[r²SCAN+U] cesium rubidium plutonium fluoride (CsRb2PuF6) (P2_1/c): volume = 23.2 Å³/atom
[r²SCAN+rVV10] rubidium silver mercury chloride (Rb2AgHgCl6) (P2_1/c): nearest neighbours (Hg–Cl) = 2.41 Å, nearest neighbours (Ag–Cl) = 2.46 Å, nearest neighbours (Rb–Cl) = 3.30 Å